DFT results

PET-OMat-S (machine-learned potential) predicts that monoclinic intermetallic Au<sub>7</sub>Al<sub>3</sub> in C2/m (remark: without LO-TO splitting) has a top zone-centre optical mode of 289 1/cm. PET-OMat-S (machine-learned potential) gives Au4Ni3 in Cm (remark: without LO-TO splitting) a top zone-centre optical mode of 192 1/cm. SevenNet-0 (machine-learned potential) predicts that tetragonal intermetallic Mg<sub>3</sub>AuAg<sub>2</sub> in P4/mmm (remark: without LO-TO splitting) has a top zone-centre optical mode of 234 1/cm. PET-OMat-S (machine-learned potential) predicts that TaNb2MoC4 in Cm (remark: without LO-TO splitting) has a top zone-centre optical mode of 669 1/cm.